{"compound": "monoclinic W2OF8", "space_group": "C2/m, #12", "system": "neutral F monovacancy (V_F) (site 3 of 3), 33-atom supercell, referenced to the pure elements", "method": "r²SCAN+rVV10", "defect formation energy [eV]": 4.99}
{"compound": "orthorhombic Ge5Si2C", "space_group": "Cmm2, #35", "system": "substitutional As on the C site (As_C), 1 of 4 replaced", "method": "r²SCAN+D3(BJ)-ATM", "substitution energy [eV]": -1.87}